Relaxed structures from a DFT study of these cases:
- an O vacancy with 2 N in place of 2 O beside it near the interface of amorphous SiO2 on β-Ga2O3(-201)
- an O vacancy near the interface of amorphous SiO2 on β-Ga2O3(-201)

They can include metastable forms and reference structures, such as a clean host or a free molecule. Learned potentials proposed many of the starting structures, and made any amorphous part.

A periodic cell (Ga60N2O153Si33, charge +2), relaxed in r2SCAN:
248
Lattice="10.5862 0 0 0.3246 10.5813 0 0 0 27.0751" pbc="T T T"
Ga 8.038 0.602 0.38
Ga 4.122 6.854 0.352
Ga 10.319 2.882 0.623
Ga 1.802 4.765 0.684
O 9.831 1.102 0.839
O 3.553 5.172 0.873
O 5.862 7.183 0.913
O 8.093 9.401 0.897
O 8.99 6.491 1.006
O 1.473 3.034 1.138
O 2.096 0.32 1.238
Ga 6.417 8.85 1.308
O 10.787 8.867 1.262
O 6.994 1.643 1.43
O 3.069 8.013 1.418
O 4.158 2.388 1.487
O 6.339 4.482 1.459
O 5.176 10.12 1.53
O 9.131 3.839 1.58
O 0.882 5.979 1.688
Ga 4.603 4.099 2.216
Ga 0.211 0.087 2.271
Ga 5.361 1.221 2.335
Ga 7.492 3.249 2.298
Ga 6.635 6.112 2.32
Ga 9.076 8.483 2.277
Ga 2.521 2.109 2.421
Ga 1.499 7.556 2.432
Ga 3.564 9.62 2.425
Ga 9.741 5.459 2.5
O 7.252 8.009 2.977
O 0.841 1.527 3.333
O 1.744 9.327 3.339
O 9.581 10.068 3.263
O 3.035 3.68 3.435
O 8.009 5.322 3.438
O 5.132 5.687 3.398
O 10.085 7.292 3.401
O 3.535 0.756 3.472
O 5.833 2.887 3.456
O 6.399 0.122 3.654
O 8.567 2.305 3.683
O 0.166 4.405 3.746
O 4.574 8.56 3.695
O 2.346 6.557 3.809
Ga 8.081 0.616 4.142
Ga 10.277 2.7 4.18
Ga 1.885 4.831 4.227
Ga 4.082 6.885 4.245
Ga 6.244 9.051 4.24
Ga 5.656 3.102 5.247
Ga 1.603 9.443 5.22
Ga 3.48 0.959 5.306
Ga 7.835 5.239 5.272
Ga 9.995 7.328 5.263
O 5.152 1.446 5.914
O 7.334 3.58 5.893
O 9.51 5.672 5.914
O 1.068 7.804 5.879
O 3.268 9.872 5.871
O 0.137 0.059 6.042
O 7.96 0.718 6.03
O 6.647 6.442 6.005
O 8.803 8.535 5.981
O 2.349 2.158 6.135
O 10.168 2.832 6.072
O 4.515 4.262 6.111
O 1.73 4.93 6.103
O 3.897 7.052 6.102
O 6.077 9.188 6.074
Ga 8.413 2.46 7.004
Ga 9.471 10.055 7.02
Ga 6.181 0.345 7.07
Ga 0.773 1.578 7.098
Ga 2.963 3.699 7.121
Ga 10.578 4.569 7.098
Ga 5.113 5.832 7.066
Ga 2.134 6.696 7.066
Ga 7.276 7.945 7.061
Ga 4.285 8.827 7.108
O 9.56 1.24 8.083
O 3.318 5.431 8.102
O 0.604 6.098 8.148
O 5.505 7.58 8.075
O 2.736 8.229 8.125
O 7.686 9.679 8.065
O 4.941 10.373 8.135
O 6.921 1.834 8.159
O 1.175 3.333 8.17
O 9.022 3.951 8.198
O 6.176 4.786 8.305
O 8.324 6.883 8.282
O 10.45 9.018 8.317
O 1.772 0.547 8.379
O 4.032 2.673 8.479
Ga 5.773 3.077 8.789
Ga 10.018 7.315 8.827
Ga 7.868 5.214 8.863
Ga 1.576 9.441 8.864
Ga 3.472 0.972 8.979
Ga 9.181 1.51 9.883
Ga 3.102 5.538 9.927
Ga 5.287 7.72 9.913
Ga 7.44 9.804 9.898
Ga 0.979 3.413 10.023
O 4.821 5.986 10.377
O 7 8.112 10.443
O 9.051 10.441 10.521
O 2.663 3.884 10.63
O 0.23 1.871 10.654
O 6.331 3.303 10.694
O 7.754 5.382 10.739
O 2.052 6.808 10.729
O 9.883 7.386 10.696
O 4.166 8.91 10.684
O 1.32 9.527 10.715
O 5.933 0.286 10.804
O 3.13 1.168 10.805
O 10.435 4.629 10.937
N 7.705 2.721 11.186
Ga 5.788 5.058 11.622
Ga 8.048 7.079 11.639
Ga 10.204 9.257 11.563
Ga 0.556 6.234 11.701
Ga 2.692 8.351 11.781
Ga 1.459 0.67 11.868
Ga 8.869 4.213 11.9
Ga 4.646 10.392 11.939
Ga 3.507 2.759 12.032
Ga 6.54 1.476 12.094
O 8.701 8.666 12.486
O 6.424 6.434 12.635
O 10.412 0.144 12.726
O 4.833 1.607 12.726
O 4.38 4.351 12.736
O 2.954 9.999 12.706
O 0.809 7.873 12.817
O 1.92 2.277 12.935
O 3.726 7.208 12.95
O 1.53 5.125 12.975
O 9.002 5.899 12.996
O 5.727 9.352 13.188
O 9.647 3.011 13.281
O 7.551 0.663 13.498
Ga 9.291 1.235 13.584
Ga 3.219 5.601 13.565
Ga 7.501 9.405 13.615
Ga 0.819 3.551 13.671
Ga 5.431 7.592 13.733
Si 0.649 7.888 14.449
O 7.386 7.789 14.545
Si 8.474 6.51 14.555
O 1.713 6.815 15.041
O 9.822 7.362 14.996
O 1.004 9.382 14.953
O 0.754 4.152 15.39
O 4.756 7.223 15.377
O 9.366 0.497 15.529
N 7.988 5.267 15.485
O 3.183 5.067 15.682
O 7.658 2.487 15.759
Si 1.529 5.447 15.915
Si 0.596 10.416 16.098
O 5.623 3.982 16.204
Si 7.255 4.034 16.163
O 1.205 1.121 16.338
Si 8.122 1.13 16.482
O 3.237 2.741 16.568
Si 4.099 4.086 16.682
Si 4.782 8.008 16.743
O 3.888 9.391 16.823
O 6.926 0.134 16.863
O 6.324 8.358 17.166
O 0.926 5.875 17.327
Si 2.114 1.958 17.417
O 0.403 9.568 17.427
O 8.901 1.533 17.829
O 7.796 3.972 17.951
O 4.117 7.157 17.971
Si 6.726 9.649 18.03
O 4.081 4.604 18.219
Si 3.773 10.042 18.322
O 2.975 0.991 18.354
O 1.218 2.89 18.389
O 9.046 6.189 18.547
O 6.299 6.017 18.692
Si 10.683 6.203 18.677
O 5.342 10.047 18.834
Si 8.334 2.617 18.867
Si 4.675 5.97 18.893
Si 0.912 9.171 18.925
Si 7.728 5.382 18.972
O 7.964 9.41 19.047
O 2.514 9.323 19.094
O 0.533 7.639 19.206
O 6.955 2.144 19.539
O 0.535 5.078 19.728
O 9.576 2.984 19.788
Si 0.547 3.469 19.756
O 10.515 10.082 19.846
Si 8.972 9.755 20.287
O 4.234 6.125 20.422
O 7.741 4.807 20.462
O 8.069 0.453 21.063
Si 6.86 1.507 21.06
O 1.236 3.057 21.126
O 5.432 0.81 21.281
O 9.066 8.533 21.333
O 3.257 10.245 21.704
Si 7.203 4.331 21.946
Si 4.315 5.629 21.981
Si 4.057 0.797 22.145
O 3.471 2.284 22.056
O 7.24 2.715 22.055
O 5.652 4.725 22.091
Si 2.281 3.323 22.339
O 2.965 4.788 22.305
O 0.85 8.77 22.551
Si 9.793 8.655 22.791
Si 2.131 9.753 22.834
O 8.205 4.994 23.007
O 4.471 6.861 23
O 1.173 0.571 23.309
O 9.254 10.026 23.485
O 9.275 7.357 23.601
O 4.456 0.547 23.689
O 1.492 3.074 23.75
O 3.047 9.171 24.025
Si 8.239 6.197 24.103
O 6.706 6.601 24.318
Si 0.924 1.702 24.415
Si 5.213 7.193 24.432
O 5.536 8.785 24.612
Si 4.384 9.891 24.64
O 9.927 1.608 24.75
Si 8.999 0.246 24.892
O 8.76 5.679 25.527
O 4.262 6.73 25.631
O 7.684 0.72 25.67
O 1.665 1.396 25.836
O 9.951 9.692 25.887
O 4.088 10.445 26.133
O 10.804 7.209 26.269
O 1.819 9.338 26.349
Si 2.266 0.137 26.68
O 0.172 4.609 26.696
Si 9.796 5.994 26.711
Si 0.375 8.752 26.68

A periodic cell (Ga60N2O153Si33, charge +3, net moment 1 μB), relaxed in r2SCAN:
248
Lattice="10.5862 0 0 0.3246 10.5813 0 0 0 27.0751" pbc="T T T"
Ga 8.031 0.586 0.346
Ga 4.115 6.819 0.374
Ga 10.317 2.878 0.593
Ga 1.803 4.752 0.679
O 9.812 1.105 0.828
O 3.543 5.154 0.928
O 5.854 7.164 0.914
O 8.088 9.388 0.869
O 9.011 6.525 1.014
O 2.074 0.344 1.232
O 1.448 3.043 1.177
O 10.794 8.877 1.241
Ga 6.412 8.837 1.258
O 6.988 1.627 1.4
O 3.053 8.004 1.396
O 4.144 2.376 1.471
O 9.124 3.843 1.548
O 6.337 4.477 1.45
O 5.164 10.103 1.48
O 0.875 5.97 1.675
Ga 0.194 0.083 2.249
Ga 4.605 4.075 2.214
Ga 9.073 8.453 2.231
Ga 5.354 1.202 2.288
Ga 7.491 3.232 2.255
Ga 6.631 6.104 2.318
Ga 2.513 2.093 2.416
Ga 1.482 7.553 2.411
Ga 3.554 9.612 2.383
Ga 9.738 5.448 2.485
O 7.25 7.998 2.956
O 9.568 10.046 3.238
O 0.833 1.501 3.341
O 1.739 9.317 3.316
O 3.531 0.732 3.447
O 5.832 2.867 3.424
O 8.015 5.321 3.429
O 5.138 5.669 3.406
O 10.092 7.287 3.384
O 3.042 3.646 3.455
O 6.38 0.118 3.628
O 8.553 2.299 3.66
O 0.149 4.396 3.739
O 4.56 8.558 3.667
O 2.332 6.549 3.792
Ga 8.069 0.602 4.096
Ga 10.266 2.684 4.151
Ga 1.875 4.817 4.182
Ga 4.07 6.882 4.2
Ga 6.237 9.039 4.198
Ga 5.659 3.077 5.207
Ga 9.986 7.316 5.232
Ga 1.593 9.436 5.181
Ga 3.479 0.933 5.271
Ga 7.841 5.216 5.252
O 5.139 1.435 5.9
O 7.324 3.567 5.886
O 9.506 5.669 5.919
O 1.052 7.804 5.865
O 3.249 9.859 5.865
O 0.13 0.04 6.025
O 7.953 0.696 5.996
O 10.157 2.812 6.049
O 6.656 6.418 5.996
O 8.797 8.512 5.97
O 6.07 9.17 6.04
O 2.342 2.124 6.11
O 4.526 4.236 6.081
O 1.714 4.915 6.067
O 3.892 7.046 6.064
Ga 6.177 0.318 7.026
Ga 8.411 2.432 6.967
Ga 2.96 3.668 7.045
Ga 5.119 5.816 7.01
Ga 2.125 6.686 6.994
Ga 7.268 7.93 7.034
Ga 9.463 10.036 6.984
Ga 0.763 1.557 7.067
Ga 10.576 4.548 7.068
Ga 4.279 8.806 7.069
O 3.322 5.41 8
O 5.488 7.567 8.042
O 7.675 9.656 8.04
O 9.549 1.213 8.061
O 6.921 1.8 8.129
O 1.16 3.312 8.132
O 2.734 8.183 8.131
O 4.937 10.352 8.116
O 9.014 3.929 8.177
O 0.629 6.079 8.161
O 6.147 4.783 8.313
O 8.306 6.869 8.281
O 10.439 9.003 8.296
O 1.756 0.531 8.369
O 4.013 2.673 8.459
Ga 5.769 3.047 8.72
Ga 7.86 5.189 8.824
Ga 10.007 7.298 8.782
Ga 1.569 9.419 8.827
Ga 3.464 0.96 8.936
Ga 3.065 5.491 9.767
Ga 9.157 1.466 9.854
Ga 5.212 7.744 9.864
Ga 7.416 9.779 9.863
Ga 0.915 3.41 9.972
O 4.742 6.013 10.355
O 6.934 8.097 10.413
O 9.029 10.4 10.508
O 0.201 1.861 10.637
O 6.347 3.246 10.636
O 2.583 3.907 10.595
O 7.712 5.36 10.728
O 9.845 7.384 10.67
O 4.111 8.939 10.659
O 1.295 9.466 10.691
O 5.928 0.243 10.815
O 3.122 1.177 10.766
O 10.339 4.625 10.838
O 2.125 6.621 10.922
N 7.704 2.669 11.142
Ga 5.836 5.041 11.48
Ga 7.955 7.077 11.609
Ga 10.171 9.242 11.572
Ga 0.395 6.229 11.688
Ga 1.423 0.715 11.845
Ga 2.632 8.441 11.782
Ga 8.864 4.133 11.863
Ga 4.643 10.376 11.94
Ga 3.515 2.696 11.956
Ga 6.547 1.44 12.085
O 4.347 4.34 12.492
O 8.65 8.623 12.488
Ga 3.046 5.651 12.59
O 6.366 6.4 12.617
O 10.387 0.143 12.699
O 4.84 1.585 12.716
O 2.926 10.07 12.694
O 0.787 7.894 12.809
O 1.917 2.305 12.892
O 1.338 5.144 12.943
O 3.644 7.292 12.943
O 8.986 5.864 12.986
O 5.684 9.292 13.202
O 9.644 3.009 13.314
O 7.544 0.633 13.516
Ga 9.289 1.219 13.606
Ga 7.447 9.375 13.62
Ga 0.847 3.542 13.726
Ga 5.328 7.519 13.741
Si 8.529 6.566 14.475
Si 0.713 7.883 14.46
O 7.381 7.728 14.555
O 9.851 7.359 14.963
O 0.999 9.401 14.956
O 1.749 6.824 15.061
O 0.892 4.161 15.414
O 4.796 7.184 15.421
O 9.419 0.576 15.547
N 7.969 5.287 15.484
O 7.671 2.559 15.838
Si 1.58 5.502 16.002
Si 0.678 10.474 16.095
O 1.301 1.188 16.255
Si 7.235 4.041 16.347
O 3.137 5.213 16.312
O 5.649 4.192 16.37
Si 8.176 1.168 16.526
O 3.43 2.738 16.679
Si 4.805 7.963 16.787
O 6.987 0.159 16.875
O 3.885 9.329 16.868
Si 4.126 4.154 16.981
O 0.66 5.955 17.242
O 6.355 8.37 17.161
Si 2.195 1.979 17.395
O 0.515 9.685 17.459
O 8.962 1.6 17.854
O 7.844 4.048 18.015
O 4.196 7.11 18.044
Si 6.759 9.657 18.032
O 1.292 2.937 18.34
O 2.938 0.946 18.355
Si 3.793 10.018 18.35
O 4.292 4.519 18.557
O 9.051 6.25 18.723
Si 10.69 6.262 18.708
O 5.376 10.068 18.821
Si 8.42 2.661 18.931
O 6.369 6.126 18.879
Si 0.962 9.225 18.966
O 8.004 9.419 19.038
Si 7.76 5.433 19.145
Si 4.743 6.005 19.069
O 0.562 7.696 19.209
O 2.565 9.304 19.171
O 7.035 2.184 19.572
Si 0.667 3.519 19.73
O 0.664 5.129 19.696
O 9.684 3.053 19.797
O 10.532 10.123 19.868
Si 8.991 9.756 20.299
O 7.773 4.738 20.567
O 4.256 6.257 20.564
O 8.039 0.428 21.084
Si 6.856 1.51 21.073
O 1.386 3.076 21.073
O 5.389 0.878 21.203
O 9.105 8.515 21.319
O 3.246 10.295 21.728
Si 7.19 4.295 22.049
O 7.21 2.679 22.124
Si 4.327 5.674 22.088
Si 4.087 0.8 22.173
O 5.654 4.744 22.16
O 3.503 2.288 22.267
Si 2.306 3.347 22.387
O 2.983 4.815 22.384
O 0.873 8.78 22.571
Si 9.816 8.634 22.787
Si 2.147 9.77 22.865
O 8.197 4.95 23.102
O 4.495 6.902 23.102
O 1.185 0.57 23.381
O 9.237 9.993 23.469
O 4.637 0.411 23.637
O 9.308 7.325 23.587
O 1.397 3.111 23.728
O 3.089 9.18 24.033
Si 8.256 6.203 24.139
Si 0.852 1.743 24.414
O 6.74 6.657 24.352
Si 5.226 7.174 24.544
O 9.849 1.618 24.696
Si 4.407 9.903 24.682
Si 8.963 0.233 24.861
O 5.489 8.748 24.899
O 7.644 0.682 25.646
O 8.772 5.705 25.568
O 4.269 6.577 25.675
O 1.536 1.491 25.882
O 9.95 9.705 25.87
O 3.71 0.052 26.08
O 0.254 7.226 26.266
O 1.824 9.398 26.326
Si 2.219 0.227 26.662
O 0.19 4.616 26.685
Si 9.832 6.016 26.723
Si 0.392 8.778 26.656

A periodic cell (Ga60N2O153Si33, charge +1, net moment 1 μB), relaxed in r2SCAN:
248
Lattice="10.5862 0 0 0.3246 10.5813 0 0 0 27.0751" pbc="T T T"
Ga 8.021 0.607 0.38
Ga 4.11 6.859 0.382
Ga 10.305 2.889 0.637
Ga 1.791 4.771 0.696
O 9.814 1.108 0.833
O 3.54 5.174 0.881
O 5.854 7.192 0.917
O 8.078 9.408 0.897
O 8.977 6.505 1.014
O 1.462 3.037 1.132
O 2.077 0.335 1.232
Ga 6.404 8.86 1.327
O 10.771 8.883 1.263
O 6.971 1.655 1.413
O 3.045 8.026 1.415
O 4.144 2.392 1.48
O 6.328 4.486 1.454
O 5.158 10.128 1.517
O 9.107 3.854 1.568
O 0.861 5.994 1.68
Ga 4.595 4.098 2.221
Ga 0.189 0.097 2.28
Ga 5.347 1.227 2.334
Ga 7.477 3.25 2.3
Ga 6.627 6.114 2.319
Ga 9.059 8.496 2.287
Ga 2.507 2.112 2.419
Ga 1.478 7.566 2.442
Ga 3.55 9.63 2.427
Ga 9.723 5.467 2.509
O 7.242 8.016 2.981
O 0.821 1.539 3.326
O 1.725 9.338 3.335
O 9.56 10.079 3.272
O 3.02 3.686 3.419
O 7.994 5.325 3.439
O 5.118 5.694 3.383
O 10.074 7.303 3.399
O 3.521 0.757 3.461
O 5.819 2.889 3.453
O 6.398 0.119 3.635
O 8.559 2.3 3.665
O 0.156 4.399 3.727
O 4.572 8.56 3.675
O 2.342 6.554 3.79
Ga 8.063 0.627 4.175
Ga 10.26 2.701 4.2
Ga 1.87 4.833 4.218
Ga 4.075 6.889 4.241
Ga 6.233 9.06 4.251
Ga 1.571 9.455 5.222
Ga 3.455 0.958 5.301
Ga 5.64 3.098 5.255
Ga 7.817 5.238 5.279
Ga 9.97 7.341 5.267
O 3.246 9.865 5.847
O 5.134 1.432 5.88
O 7.32 3.576 5.877
O 9.499 5.676 5.891
O 1.056 7.802 5.851
O 0.09 0.066 6.025
O 6.626 6.44 5.999
O 8.771 8.543 5.974
O 7.927 0.741 6.058
O 2.292 2.158 6.07
O 10.13 2.832 6.076
O 4.484 4.277 6.063
O 1.706 4.933 6.083
O 3.887 7.058 6.087
O 6.061 9.195 6.072
Ga 2.118 6.696 7.044
Ga 9.434 10.066 7.036
Ga 6.144 0.383 7.115
Ga 0.737 1.583 7.088
Ga 8.35 2.48 7.075
Ga 2.935 3.686 7.076
Ga 10.549 4.568 7.093
Ga 5.095 5.821 7.063
Ga 7.247 7.949 7.066
Ga 4.272 8.825 7.091
O 9.539 1.249 8.11
O 1.153 3.329 8.142
O 3.309 5.434 8.061
O 0.591 6.101 8.124
O 5.496 7.587 8.061
O 2.724 8.219 8.105
O 7.671 9.691 8.069
O 4.905 10.371 8.105
O 6.817 1.902 8.18
O 8.994 3.98 8.164
O 1.747 0.522 8.338
O 6.128 4.77 8.316
O 8.29 6.859 8.276
O 10.446 8.985 8.266
O 3.952 2.641 8.364
Ga 9.987 7.299 8.809
Ga 1.556 9.421 8.848
Ga 5.629 3.104 8.922
Ga 7.819 5.191 8.873
Ga 3.437 0.961 8.959
Ga 3.111 5.579 9.879
Ga 5.299 7.767 9.901
Ga 7.517 9.783 9.924
Ga 9.346 1.42 9.958
Ga 1.049 3.413 10.003
O 4.793 6.069 10.382
O 7.026 8.087 10.43
O 9.189 10.309 10.448
O 0.436 1.808 10.617
O 2.704 3.932 10.596
O 4.199 8.993 10.635
O 2.066 6.822 10.723
O 9.855 7.335 10.673
O 1.348 9.486 10.696
O 6.006 0.302 10.76
O 3.219 1.193 10.78
O 5.627 3.289 10.811
O 10.451 4.62 10.838
O 7.696 5.239 10.756
N 8.199 2.489 11.193
Ga 5.699 5.037 11.608
Ga 0.535 6.235 11.623
Ga 8.022 7.026 11.645
Ga 10.26 9.224 11.612
Ga 2.725 8.43 11.709
Ga 1.534 0.739 11.889
Ga 6.528 1.709 11.854
Ga 8.958 4.165 11.874
Ga 4.716 10.444 11.948
Ga 3.661 2.805 11.959
O 8.714 8.642 12.465
O 6.401 6.409 12.611
O 10.459 0.168 12.719
O 4.907 1.601 12.747
O 2.994 10.047 12.684
O 4.289 4.442 12.828
O 0.809 7.873 12.8
O 2.037 2.325 12.903
O 1.427 5.143 12.914
O 3.73 7.329 12.908
O 8.99 5.874 12.968
O 5.748 9.341 13.161
O 9.734 3.032 13.344
O 7.555 0.715 13.399
Ga 3.094 5.735 13.351
Ga 9.279 1.26 13.507
Ga 7.519 9.461 13.548
Ga 0.917 3.527 13.695
Ga 5.464 7.588 13.726
Si 0.688 7.831 14.433
Si 8.487 6.5 14.536
O 7.423 7.799 14.505
O 1.793 6.733 14.962
O 9.869 7.294 14.983
O 1.023 9.32 14.975
O 0.927 4.114 15.412
O 4.773 7.203 15.358
O 9.372 0.467 15.534
N 7.993 5.266 15.482
O 7.664 2.49 15.785
Si 1.61 5.442 15.985
O 3.209 5.142 16.119
Si 0.611 10.402 16.077
Si 7.265 4.041 16.181
O 1.233 1.117 16.272
O 5.649 4.007 16.333
Si 8.137 1.117 16.475
O 3.343 2.684 16.649
Si 4.79 7.939 16.748
O 6.937 0.121 16.864
Si 4.142 4.06 16.884
O 3.869 9.305 16.852
O 6.325 8.332 17.175
O 0.8 5.979 17.255
Si 2.131 1.924 17.384
O 0.469 9.6 17.447
O 8.908 1.522 17.832
O 7.837 3.987 17.985
O 4.153 7.06 17.975
Si 6.727 9.634 18.019
O 1.235 2.879 18.344
Si 3.763 9.984 18.333
O 2.893 0.908 18.356
O 4.215 4.482 18.461
O 9.032 6.223 18.61
Si 10.665 6.231 18.667
O 6.335 6.049 18.803
O 5.341 10.04 18.821
Si 8.361 2.614 18.869
Si 0.932 9.17 18.946
Si 7.748 5.373 19.028
Si 4.714 5.945 18.981
O 7.964 9.408 19.049
O 2.538 9.25 19.149
O 0.521 7.648 19.236
O 6.982 2.15 19.553
Si 0.58 3.464 19.713
O 0.569 5.073 19.662
O 9.614 2.967 19.785
O 10.523 10.084 19.857
Si 8.976 9.75 20.284
O 7.783 4.771 20.509
O 4.24 6.204 20.489
O 8.066 0.44 21.074
Si 6.864 1.5 21.061
O 1.285 3.073 21.083
O 5.428 0.81 21.265
O 9.069 8.526 21.332
O 3.256 10.248 21.711
Si 7.205 4.312 21.976
Si 4.322 5.646 22.019
Si 4.064 0.792 22.145
O 3.48 2.28 22.089
O 7.221 2.695 22.084
O 5.66 4.735 22.104
Si 2.288 3.327 22.33
O 2.977 4.79 22.327
O 0.85 8.765 22.562
Si 9.79 8.646 22.791
Si 2.131 9.752 22.838
O 8.195 4.968 23.053
O 4.471 6.864 23.052
O 1.169 0.568 23.311
O 9.241 10.012 23.487
O 9.275 7.342 23.596
O 4.487 0.525 23.68
O 1.462 3.077 23.722
O 3.052 9.174 24.028
Si 8.238 6.194 24.123
O 6.711 6.614 24.34
Si 0.902 1.709 24.402
Si 5.215 7.194 24.477
O 9.904 1.607 24.725
O 5.529 8.785 24.673
Si 4.383 9.897 24.652
Si 8.982 0.244 24.887
O 8.758 5.688 25.548
O 7.669 0.72 25.664
O 4.258 6.716 25.662
O 1.637 1.418 25.829
O 9.937 9.698 25.887
O 4.066 10.486 26.125
O 10.798 7.222 26.274
O 1.804 9.36 26.34
Si 2.244 0.162 26.678
O 0.168 4.619 26.7
Si 9.796 6.005 26.731
Si 0.365 8.766 26.685
